Simulation summary

Task: estimate the HSE06 result for C13H10ClNO2 in P-1.
Answer: calculated electronic band gap 2.9 eV

Task: estimate the r²SCAN result for LaRh2Cu3 in P6/mmm.
Answer: calculated electronic band gap 0.0 eV

Q: What does HSE06 give for FeGa(BO3)2 in R-3?
A: The calculated electronic band gap is 3.7 eV.

Q: What does HSE06 give for Ag3(PO4)2 in P21/c?
A: The calculated electronic band gap is 1.5 eV.

Q: What does HSE06 give for Cs2TlHg2F7 in I4/mmm?
A: The calculated electronic band gap is 3.6 eV.

Q: What does HSE06 give for YZr4O9 in P1?
A: The calculated electronic band gap is 1.0 eV.

Q: What does HSE06 give for pyrochlore gadolinium iridate?
A: The calculated electronic band gap is 0.0 eV.

Task: estimate the HSE06 result for Rb4AgNp3O12 in Im-3m.
Answer: calculated electronic band gap 2.5 eV

Q: What does HSE06 give for Tl3La2NpTe6 in C2/m?
A: The calculated electronic band gap is 1.3 eV.

Q: What does HSE06 give for CuMgScTe3 in P2_1/m?
A: The calculated electronic band gap is 1.0 eV.

Task: estimate the r2SCAN+rVV10 result for ordered Hg0.5Cd0.5S in Pnma.
Answer: calculated electronic band gap 0.4 eV

Q: What does r²SCAN give for K2CeAs2O6 in P-3m1?
A: The calculated electronic band gap is 1.7 eV.